the neptunium telluride Np₂Te₅ in P4₂/nmc (+1% axial strain in the [110] direction) was studied in DFT (PBEsol), where its mean strain normal to the load axis equals -0.365 %.